tetragonal Cu2GeNb (#123) was studied in r²SCAN, where its real part of the dielectric function at 633 nm equals 9.0 and its dielectric loss factor ε″ at 633 nm wavelength equals 17. monoclinic Ga5Ni2Sc4 (#10) was studied in r²SCAN, where its real part of the dielectric function at 633 nm equals -4.0 and its dielectric loss factor ε″ at 633 nm wavelength equals 15. tetragonal AuNTiV2 (#123) was studied in r²SCAN, where its real part of the dielectric function at 633 nm equals 7.1 and its dielectric loss factor ε″ at 633 nm wavelength equals 25. ScPtCu2 (I4/mmm) was studied in r²SCAN, where its real part of the dielectric function at 633 nm equals 13 and its dielectric loss factor ε″ at 633 nm wavelength equals 15. BaAg2AsTe4 (I222) was studied in r²SCAN+rVV10, where its real part of the dielectric function at 633 nm equals 8.8 and its dielectric loss factor ε″ at 633 nm wavelength equals 11. Within r²SCAN+rVV10, tetragonal Ta3Te2 (#139) is found to have a real part of the dielectric function at 633 nm of 3.7 and a dielectric loss factor ε″ at 633 nm wavelength of 17. monoclinic As2BPd8 (#12) was studied in r²SCAN, where its real part of the dielectric function at 633 nm equals -3.0 and its dielectric loss factor ε″ at 633 nm wavelength equals 18. Sc2Zr3Zn2 (R3m) was studied in r²SCAN, where its real part of the dielectric function at 633 nm equals 2.5 and its dielectric loss factor ε″ at 633 nm wavelength equals 29.